Computed values

compound, space group, functional, result
hexagonal Y₃CrGa₃Ge₂, P-62m, r2SCAN, Y-site Vzz -3.00 ×10²¹ V/m²; yttrium electric field gradient (EFG) asymmetry parameter 0.92; Cr-site Vzz -2.07 ×10²¹ V/m²; chromium electric field gradient (EFG) asymmetry parameter 0.00; absolute value of eQV_zz/h at the chromium nucleus 7.52 MHz; position of the highest-frequency peak in the chromium NQR spectrum 3.76 MHz
triclinic KSnSe₃, P-1, r²SCAN+rVV10, K-site Vzz 0.66 ×10²¹ V/m²; potassium electric field gradient (EFG) asymmetry parameter 0.42; absolute value of eQV_zz/h at the potassium nucleus 0.966 MHz; position of the highest-frequency peak in the potassium NQR spectrum 0.497 MHz; Sn-site Vzz 5.73 ×10²¹ V/m²; tin electric field gradient (EFG) asymmetry parameter 0.66
rhombohedral SrCaF₄, R-3m, r2SCAN, Sr-site Vzz -0.60 ×10²¹ V/m²; strontium electric field gradient (EFG) asymmetry parameter 0.00; absolute value of eQV_zz/h at the strontium nucleus 4.43 MHz; position of the highest-frequency peak in the strontium NQR spectrum 0.738 MHz; Ca-site Vzz -0.33 ×10²¹ V/m²; calcium electric field gradient (EFG) asymmetry parameter 0.00
tetragonal Ti₂V₂Zn, I4/mmm, r2SCAN, Ti-site Vzz 1.14 ×10²¹ V/m²; titanium electric field gradient (EFG) asymmetry parameter 0.14; absolute value of eQV_zz/h at the titanium nucleus 6.82 MHz; position of the highest-frequency peak in the titanium NQR spectrum 1.46 MHz; V-site Vzz 2.06 ×10²¹ V/m²; vanadium electric field gradient (EFG) asymmetry parameter 0.20
Sr3Mn2Sn7, Cmmm, r2SCAN, Mn-site Vzz 0.80 ×10²¹ V/m²; manganese electric field gradient (EFG) asymmetry parameter 0.59; absolute value of eQV_zz/h at the manganese nucleus 6.41 MHz; position of the highest-frequency peak in the manganese NQR spectrum 1.82 MHz
triclinic C₁₄H₂₆CoO₂₀S₂, P-1, r²SCAN+U+rVV10, Co-site Vzz 10.3 ×10²¹ V/m²; cobalt electric field gradient (EFG) asymmetry parameter 0.56; absolute value of eQV_zz/h at the cobalt nucleus 105 MHz; position of the highest-frequency peak in the cobalt NQR spectrum 21.7 MHz; S-site Vzz -2.09 ×10²¹ V/m²; sulfur electric field gradient (EFG) asymmetry parameter 0.70
tetragonal HfPdIn₅, P4/mmm, r2SCAN, Hf-site Vzz -7.02 ×10²¹ V/m²; hafnium electric field gradient (EFG) asymmetry parameter 0.00; absolute value of eQV_zz/h at the hafnium nucleus 572 MHz; position of the highest-frequency peak in the hafnium NQR spectrum 123 MHz
monoclinic Ba₂N₂Te, C2/m, r²SCAN+rVV10, Ba-site Vzz -8.20 ×10²¹ V/m²; barium electric field gradient (EFG) asymmetry parameter 0.76; absolute value of eQV_zz/h at the barium nucleus 46.8 MHz; position of the highest-frequency peak in the barium NQR spectrum 25.5 MHz; N-site Vzz -1.42 ×10²¹ V/m²; nitrogen electric field gradient (EFG) asymmetry parameter 0.13